formula  space group  case  method  remark  result
D023 MnPd₃  -  under biaxial strain of -2% in the (100) plane  PBEsol+DMFT  -  long-time d-shell moment in the paramagnet (maximum over sites) 4.097 μB; maximum equal-time d-shell moment 4.177 μB
Co₅Si₃  Cmmm  -  PBEsol+DMFT  -  long-time d-shell moment in the paramagnet (maximum over sites) 0.291 μB; maximum equal-time d-shell moment 1.404 μB; effective mass enhancement 1.483
Mo3Rh  Pm-3n  -  PBEsol+DMFT  -  long-time d-shell moment in the paramagnet (maximum over sites) 0.146 μB; maximum equal-time d-shell moment 1.781 μB; effective mass enhancement 1.169
MgNi₂O₄  Cmcm  -  PBEsol+DMFT  -  long-time d-shell moment in the paramagnet (maximum over sites) 0.837 μB; maximum equal-time d-shell moment 1.415 μB; effective mass enhancement 4.028
Au₇AgPdSn₃  Imm2  -  PBEsol+DMFT  -  long-time d-shell moment in the paramagnet (maximum over sites) 0.012 μB; maximum equal-time d-shell moment 0.628 μB; effective mass enhancement 1.002
IrRh₂Fe₃Pt₂  Fmmm  at the lattice parameters of IrRh₂Fe₃Co₂  PBEsol+DMFT  -  long-time d-shell moment in the paramagnet (maximum over sites) 1.893 μB; maximum equal-time d-shell moment 2.433 μB; effective mass enhancement 2.778
Hf₄NiGaN₂  P-6m2  -  PBEsol+DMFT  -  long-time d-shell moment in the paramagnet (maximum over sites) 0.077 μB; maximum equal-time d-shell moment 1.041 μB; effective mass enhancement 1.060
C₁₀H₁₂Br₂CuN₄O₂  P-1  under 1 GPa  PBEsol+DMFT  -  long-time d-shell moment in the paramagnet (maximum over sites) 0.106 μB; maximum equal-time d-shell moment 0.422 μB; effective mass enhancement 1.064
NbSnS2Se2  R3m  at 3 GPa  PBEsol+DMFT  -  long-time d-shell moment in the paramagnet (maximum over sites) 0.299 μB; maximum equal-time d-shell moment 1.708 μB; effective mass enhancement 1.167
Cu₂MoCl₆  R-3  +1.5% biaxial strain parallel to (0001), zero out-of-plane strain  PBEsol+DMFT  doubtful: differences from other cells or methods may come from unequal k-meshes, smearings or other settings  long-time d-shell moment in the paramagnet (maximum over sites) 2.172 μB; maximum equal-time d-shell moment 2.595 μB
TaRhCoPt  Pmmm  +1% uniaxial strain along [001]  PBEsol+DMFT  -  long-time d-shell moment in the paramagnet (maximum over sites) 0.393 μB; maximum equal-time d-shell moment 1.489 μB; effective mass enhancement 1.486
Fe5Pt4Ni  Pmmm  +3.6% biaxial strain in the (001) plane  PBEsol+DMFT  -  long-time d-shell moment in the paramagnet (maximum over sites) 2.663 μB; maximum equal-time d-shell moment 2.865 μB
Cu₂C₃S₃  P-1  -  PBEsol+DMFT  -  long-time d-shell moment in the paramagnet (maximum over sites) 0.032 μB; maximum equal-time d-shell moment 0.465 μB; effective mass enhancement 1.007
Mn₅Fe₂Co₃  P4/mmm  under biaxial strain of +2% in the (100) plane  PBEsol+DMFT  -  long-time d-shell moment in the paramagnet (maximum over sites) 3.123 μB; maximum equal-time d-shell moment 3.383 μB
Pb₂TiBiSe₆  R-3  under biaxial strain of -2% in the (0001) plane  PBEsol+DMFT  -  long-time d-shell moment in the paramagnet (maximum over sites) 0.000 μB; maximum equal-time d-shell moment 1.476 μB; effective mass enhancement 1.008
SrMnAs  P4/nmm  under 4.5 GPa  PBEsol+DMFT  -  long-time d-shell moment in the paramagnet (maximum over sites) 2.328 μB; maximum equal-time d-shell moment 2.832 μB